4H-carborundum (space group P6₃mc), Be replacing Si neighboring Cl replacing C, at the h site of C and the k site of Si, spin moment 1 μB in charge state 0 and 0 μB in charge state -1 / HISS + one-dimensional multiphonon theory with HSE06 coupling (remark: depends on the cell's size; such values missed their lab check badly, and real capture can be far faster) / direct multiphonon capture cross-section at 300 K (electron capture at charge 0): 1.7e-14 cm²
TaB2 (space group P6/mmm), Ni migration by the vacancy mechanism, on Ta's site, paired with a vacancy of Ta / HSE06 on r²SCAN geometries (remark: not checked against measurements; a hybrid on so coarse a k-mesh is unreliable in a metal; activation energies built on it missed their lab check) / migration barrier (within the (001) plane): 5.10 eV / top of the highest hop in which the guest moves (above the lowest guest-vacancy pair): 5.10 eV
pristine (101) facet of anatase TiO₂, O atom (in C9H21O3Ti; bonded to C and Ti, and to Ti of the surface; one of 2 alike) of the adsorbed product of the step Ti(OiPr)4 → Ti(OiPr)3* + OiPr*, coverage = 0.86/nm2 / r²SCAN on r²SCAN+rVV10 geometries (remark: the product may have lower forms) / Bader charge of O (ground state): -1.17 e / Bader charge of O (with the core hole, counting its charge): -0.72 e / adsorbate's gain of Bader electrons with the core hole (which overstates the charge transfer): 0.24 / range of the initial-state O 1s shifts over the like atoms (highest less lowest): 0.05 eV
V₂N (divanadium nitride) (space group P3̄1m), Na replacing vanadium, element-rich limits at μi = μi(pure element) or where a vacancy formation energy reaches zero, other compounds neglected / optB86b-vdW on r²SCAN geometries (remark: not checked against measurements) / solution energy (V-rich, Na from bulk Na): 3.48 eV / solution energy (N-rich, Na from bulk Na): 1.83 eV
Rh₂Si (space group Pnma), Co₂Si structure with b < a < c, under uniaxial tensile stress in the [010] direction / r²SCAN / distance between the Rh-Rh neighbours that the load stretches most (at 0% tensile strain): 2.810 Å / distance between the Rh-Rh neighbours that the load stretches most (at 1% tensile strain): 2.822 Å / distance between the Rh-Rh neighbours that the load stretches most (at 2.5% tensile strain): 2.842 Å / distance between the Rh-Rh neighbours that the load stretches most (at 5% tensile strain): 2.882 Å / distance between the Rh-Rh neighbours that the load stretches most (at 7.5% tensile strain): 2.929 Å / distance between the Rh-Rh neighbours that the load stretches most (at 10% tensile strain): 2.989 Å
amorphous phase of In-Ga-Zn-O with 1:4:1 cation stoichiometry, Ga atom (neighbours O at 1.87, 1.87, 1.89, 2.00 and 2.26 Å; nearest metal Ga at 3.09 Å; 4.48 Å from the defect) at an O vacancy with one H 2.3 Å away (charge 0; as H on metal; the missing O was bonded to 1 In and 2 Ga; the metals nearest to the vacant site are Ga at 1.7 Å, Ga at 2.0 Å, In at 2.2 Å, Zn at 3.1 Å and Ga at 3.2 Å) / HSE06 on r²SCAN geometries (remark: not checked against measurements; a learned potential made the glass; this method's Ga and In couplings were 30 to 70% too small in two measured radicals; the isotropic part lacks core polarization; this form is never the stable one in HSE06) / isotropic ⁶⁹Ga hyperfine coupling: 83.0 MHz / principal ⁶⁹Ga hyperfine value (smallest in size): 80.7 MHz / principal ⁶⁹Ga hyperfine value (middle in size): 81.2 MHz / principal ⁶⁹Ga hyperfine value (largest in size): 87.2 MHz
ordered Hf₀.₅Zr₀.₅O₂ (space group Pc), C replacing O neighboring Si replacing Hf, polar orthorhombic phase, Hf and Zr in alternate (001) planes, charge +2, on the O site with 2 Hf at 2.12 to 2.24 Å and 2 Zr at 2.15 to 2.26 Å, atom: C with 2 O at 1.45 to 1.50 Å, 1 Si at 1.87 Å and 2 Zr at 2.43 to 2.82 Å, part of the defect / HSE06 ΔSCF on r²SCAN geometries (remark: such values missed their lab check) / core-level C 1s binding-energy shift (relative to C on O's site at charge -2): 6.18 eV
amorphous phase of In-Ga-Zn-O with 3:1:2 cation stoichiometry, O atom (bonded to 3 In and 1 Zn; 3.57 Å from the defect) at an O vacancy (charge +2; the missing O was bonded to 4 In; nearest metals In at 2.3 Å, In at 2.4 Å, In at 2.5 Å, In at 2.6 Å and Ga at 3.5 Å) / r²SCAN (remark: not checked against measurements; a learned potential made the glass; without the cell's charged background, about 0.2 eV higher per unit of positive charge; with the core hole its sign may differ) / initial-state O 1s binding-energy shift (relative to its element's mean in the defect-free film): -0.27 eV / initial-state O 1s binding-energy shift (relative to the same atom without the defect): 0.12 eV
monoclinic HfO2 (space group P21/c), C on O's site next to Zr on Hf's site, charge -1, spin 1/2, on the O site with 4 Hf at a mean 2.20 Å, about C1 symmetry, nucleus: Zr with 6 O at 2.06 to 2.30 Å and 1 C at 2.18 Å, part of the defect, 2.18 Å from the atom with the most spin / PBEsol on HSE06 geometries (remark: this charge is never the stable one) / quadrupole coupling eQVzz/h of ⁹¹Zr: -24.5 MHz / net spin on the atom (in its Voronoi cell): 0.028 electrons
H-covered Ge(001)-2×1, reaction GeH3(g) + H* → GeH4(g) (abstraction by a radical) at a surface Sn atom next to Ge, 2.56 nm² cell / HSE06-D3(BJ)//r²SCAN+rVV10 with a CCSD(T) cluster correction (remark: not checked against measurements) / reaction energy (from the separated reactants to the separated products): -0.91 eV / reaction energy (from the separated reactants to the adsorbed products, before desorption): -1.11 eV / desorption energy of the gaseous product: 0.20 eV
loss of the hfac ligand from gas-phase SiCl₃(hfac) to give SiCl₃, hfac: hexafluoroacetylacetonato / ωB97M-V//ωB97X-D3(BJ) (remark: not checked against measurements) / bond dissociation energy at 0 K: 4.29 eV
atomic N on AlN(0001) with three OH and one H₂O per four top Al atoms, coverage 1.00 per nm², reacted: NH (with H from the surface, on O) / HSE06-D3//r²SCAN+rVV10 (remark: not checked against measurements; the slab has an unscreened polarization field; the surface is metastable, as it has a lower form; other products may be lower) / reactive adsorption energy from the gas (negative if exothermic): -1.89 eV
CH₂CHCH adsorbed on the Al(CH₃)-precovered (5.9 nm⁻²), Al/Rh-terminated RhAl(110) surface, slab area 1.01 × 10⁻¹⁴ cm² per cell / rev-vdW-DF2 (remark: this method missed its lab check on clean surfaces; the layer rearranges into a higher form than its reference, and a lower one may exist; an adsorbed state may be short-lived) / formation energy (against CH4(g) and H2(g)): 4.83 eV / change in adsorption energy from the clean surface (positive if weaker): 1.61 eV
SiO2 on the polar faces of GaN, O atom (bonded to 1 Si at 1.60 Å and 1 Ga at 1.80 Å with an angle of 119°; 5.8 Å from the defect's centre; 1.1 Å into the amorphous SiO2 from the interface at the Ga face (0001) of GaN) at an O vacancy with added H (charge +1; 0.9 Å into the amorphous SiO2 from the interface at the Ga face (0001) of GaN) in a stack / HSE (remark: one small model of the interface) / intrinsic-atomic-orbital (IAO) charge of O (ground state): -0.88 e
wurtzite-structure Al₀.₆₇Sc₀.₃₃N with 16.7% of its cation sites occupied by Y, (0001) film, -2% biaxial strain, Al₂₄Sc₁₆Y₈N₄₈ SQS cell, homogeneous polarization switching via the h-BN-like structure / GGA-PBEsol (remark: not checked against measurements) / switching barrier: 224.3 meV per formula unit / energy of the reversed state relative to the start, with the dopants left in place: -0.7 meV per formula unit
beta-Ga2O3 (space group C2/m), Ca on Ga's site next to Fe on Ga's site, charge -1, spin 5/2, on the Ga site with 6 O at a mean 2.00 Å and the Ga site with 6 O at a mean 2.00 Å, about C1 symmetry, nucleus: Fe with 6 O at 1.88 to 2.13 Å, part of the defect and with the most spin / DD-PBE0 on HSE06 geometries / net spin on the atom (in its Voronoi cell): 4.299 electrons
(101) face of alpha-cristobalite SiO₂ carrying 4.9 hydroxyls per square nanometre as single silanols, O atom (in C9H17N2O3Ti; bonded to O and C; accepting an H bond from O) of the adsorbed product of the step O-Ti(C5H5)(NMe2)2* + O3 → O-Ti(NMe2)2(C5H5O3)* (earlier: TiCp(NMe2)3 binds at O-H and loses NMe2 as HNMe2), coverage = 0.61/nm2 / r²SCAN ΔSCF on r²SCAN+rVV10 geometries (remark: not checked against measurements; the product may have lower forms; less sure, as electrons probably drifted into a level that the hole pulls down) / core-level O 1s binding-energy shift (relative to O bonded to O in gaseous O3): -2.19 eV / final-state (screening) part of the O 1s shift (relative to O bonded to O in gaseous O3): -1.87 eV
Ti₅Si₃ (pentatitanium trisilicide) (space group P6₃/mcm), Cl on Si's site near Si on Ti's site, in place of one Ti atom on the 4d site / GGA-PBEsol (remark: not checked against measurements; probably only metastable against splitting into two defects) / formation energy relative to that of off-center Cl on Ti's site, at the 4d Ti site: -1.02 eV
gaseous Sn(NH2)4, name: tetraamidotin / binary-encounter-Bethe (BEB) theory on G0W0 levels//ωB97X-D3(BJ) (remark: this method missed its lab check) / peak total electron-impact ionization cross section: 15.3 Å²
monoclinic ZrO2 (space group P21/c), Cl on O's site next to Mg on Zr's site, in its lowest form at each charge / HSE (remark: not checked against measurements) / transition level above valence band (-1/-2): 5.21 eV / pressure coefficient of the transition level's height above the valence band (-1/-2): 9 meV/GPa / pressure coefficient of the transition level's depth below the conduction band (-1/-2): -12 meV/GPa
ordered Mg₀.₁₂₅Zn₀.₈₇₅Se (space group F4̄3m), Ga replacing Zn, ordered alloy, 24g site, CN = 4 (Se), mean bond 2.46 Å / DD-RSH-CAM (remark: a lower state may be missing; a further charge may be stable; this method missed its lab check) / highest stable charge: 1 e / lowest stable charge: -1 e
4-layer GaSe slab stacked AbbA BaaB AccA CaaC from bottom to top, stacking listed bottom to top, anions in uppercase / r²SCAN+rVV10 (remark: not checked against measurements) / mean electrostatic potential at layer 2's atoms minus layer 1's (from the bottom): 8.3 mV / electron transfer upward from layer 1 to layer 2: -0.07 ×10¹² cm⁻² / mean electrostatic potential at layer 3's atoms minus layer 2's (from the bottom): -18.7 mV / electron transfer upward from layer 2 to layer 3: 0.65 ×10¹² cm⁻² / mean electrostatic potential at layer 4's atoms minus layer 3's (from the bottom): -7.4 mV / electron transfer upward from layer 3 to layer 4: 0.04 ×10¹² cm⁻²
YAl₃N₄ (space group Cm), Nb replacing Al, alloy with ordered site occupancy, 2a crystallographic site with 4 adjacent nitrogen atoms, 1.95 Å away on average / HSE (remark: less sure for a partly filled d or f shell; the host's gap may be too narrow) / transition level above valence band (+2/+1): 2.43 eV / transition level below conduction band (+2/+1): 1.30 eV / transition level above valence band (+1/0): 2.87 eV / transition level below conduction band (+1/0): 0.86 eV
sapphire (aluminum(III) oxide), Rh replacing Al, q = +2, S = 1, approximate C1 symmetry / r²SCAN on HSE06 geometries / net spin on all the Al atoms: 0.02 electrons / net spin on all the O atoms: 0.93 electrons / net spin on all the Rh atoms: 1.05 electrons